Simulation summary

O vacancy with added H near the amorphous HfO2/amorphous SiO2 interface, 5.5 Å into the a-HfO2 from interface 1
functional: r²SCAN
remark: one site in one model; a lower structure may be missing; not checked against measurements
H binding energy relative to interstitial H 3.8 Å into a-HfO2, positive if bound, E_F at midgap of a-HfO2: 0.19 eV